Calculated properties

4H-SiC(0001) with an overlayer of Al$_2$O$_3$, interstitial H (charge +1; 4.6 Å into the 4H-SiC from the interface at the Si face (0001) of 4H-SiC; nearest its centre are H at 0.0 Å, C at 1.1 Å and Si at 1.8 Å) in a stack by PBEsol on HSE06 geometries (remark: atoms' shifts narrowly missed their lab check; one small model of the interface) => initial-state C 1s binding-energy shift caused by the defect (one atom 1.1 Å from the defect's centre) 1.38 eV, initial-state Si 2p binding-energy shift caused by the defect (one atom 1.8 Å from the defect's centre) 1.09 eV, initial-state C 1s binding-energy shift caused by the defect (one atom 2.1 Å from the defect's centre) 0.64 eV, initial-state Si 2p binding-energy shift caused by the defect (mean over 2 atoms 2.1 Å from the defect's centre) 0.58 eV, initial-state C 1s binding-energy shift caused by the defect (mean over 2 atoms 2.4 Å from the defect's centre) 0.46 eV, initial-state Si 2p binding-energy shift caused by the defect (mean over 2 atoms 2.6 Å from the defect's centre) 0.42 eV
4H-SiC(11$\bar{2}$0) with an overlayer of SiO$_2$, Si on C's site (charge 0; 2.0 Å into the 4H-SiC from the interface; nearest its centre are Si at 0.0 Å, C at 2.0 Å and Si at 2.2 Å) in a stack by PBEsol on HSE06 geometries (remark: atoms' shifts narrowly missed their lab check; one small model of the interface) => initial-state C 1s binding-energy shift caused by the defect (one atom 2.0 Å from the defect's centre) -1.41 eV, initial-state Si 2p binding-energy shift caused by the defect (one atom 2.2 Å from the defect's centre, the lower in value of 2 sorts there) -0.61 eV, initial-state Si 2p binding-energy shift caused by the defect (one atom 2.2 Å from the defect's centre, the higher in value of 2 sorts there) -0.49 eV, initial-state Si 2p binding-energy shift caused by the defect (one atom 2.3 Å from the defect's centre) -0.01 eV, initial-state Si 2p binding-energy shift caused by the defect (one atom 2.6 Å from the defect's centre) -0.09 eV, initial-state O 1s binding-energy shift caused by the defect (one atom 2.7 Å from the defect's centre) -0.13 eV